Ga$_2$Pd$_5$YLa (space group P4/mmm), substitutional Cd impurity at the Ga site, 1 in 8 / optB88-vdW (remark: doubtful: it includes the strain energy of another functional's geometry) / substitution energy: 1.33 eV
YNi2Cu4, (101) film, about 8 Å thick (on the ordered crystal's own axes), with Pd for the outermost Cu / MS-PBEl / WF: 4.60 eV
Ni$_8$PtCo$_2$ (space group C2/m), (001) surface plane, 5.4 Å film / GGA-PBEsol / computed bandgap: 0.00 eV
CoPt3 (space group Pmmm), (110) surface, 4.4 Å film / LDA / WF: 5.81 eV
NbTaO$_5$ (space group C2) / HSE06 / computed largest energy gap near the Fermi level: 4.287 eV / computed energy gap between occupied and unoccupied states: 4.287 eV
rorisite (CaFCl), neutral F vacancy, 48-atom cell / HSE06 / computed largest energy gap near the Fermi level: 4.759 eV / computed energy gap between occupied and unoccupied states: 1.895 eV / net magnetic moment of the simulation cell (spin only): 1 μB / maximum site-projected spin moment: 0.037 μB
Sn$_2$AgLa$_5$ (space group I4/mmm), neutral La antisite on the Sn site, 32-atom cell / mBEEF / density of states within about 0.4 eV of the Fermi energy: 1.091 states/eV per atom
BaO10 (space group P4/mmm) / vdW-DF-cx / density of states within about 0.4 eV of the Fermi energy: 0.927 states/eV per atom
MnGaAl (space group P42/mmc), neutral Ga vacancy, 24-atom cell / r²SCAN / density of states within about 0.4 eV of the Fermi energy: 0.479 states/eV per atom / spin polarization near E$_F$: -27.52 % / net magnetic moment of the simulation cell (spin only): 18.17 μB / maximum site-projected spin moment: 2.809 μB
zircon-type CrEuO$_4$, (110) surface plane, 5.2 Å film / HISS / maximum site-projected spin moment: 6.706 μB
Zr$_3$SiS$_8$ (space group P$\bar{3}$m1) / r²SCAN+D3(BJ) / density of states within about 0.4 eV of the Fermi energy: 0.134 states/eV per atom / Hill-averaged shear modulus G$_H$: 24.45 GPa / isotropic Young's modulus in the Voigt–Reuss–Hill (VRH) scheme: 60.57 GPa / single-crystal elastic constant C11: 146.5 GPa / single-crystal elastic constant C12: 33.21 GPa / single-crystal elastic constant C13: 11.35 GPa
Pt$_4$S$_3$Te$_5$ (space group P3m1), neutral Pt vacancy (site 4 of 4), 36-atom cell / rVV10 / density of states within about 0.4 eV of the Fermi energy: 0.436 states/eV per atom
Au$_2$SiO$_3$ (space group Cc) / M05 / lowest photon energy hν with α ≥ 10 μm⁻¹: 4.694 eV / reflectivity at 589 nm: 12.96 % / optical constant n at 589 nm: 2.125 / k (589 nm): 0.000 / optical constant n at 193 nm: 2.364 / k (193 nm): 1.128
FeHfGe (space group P4/nmm) / LDA (remark: doubtful: it includes the strain energy of another functional's geometry) / heat of formation: -0.65 eV/atom
Fe7Ir (space group I4/mmm), neutral Fe-on-Ir antisite, 32-atom cell / GGA-PBEsol / average nearest-neighbor outward relaxation at the defect site: -0.051 Å / maximum displacement of a host atom from its unrelaxed position: 0.052 Å
ZnRh$_2$Mo (space group P4/mmm), (110) surface plane, 5.9 Å film / r²SCAN+rVV10 / density of states within about 0.2 eV of the Fermi energy: 0.977 states/eV per atom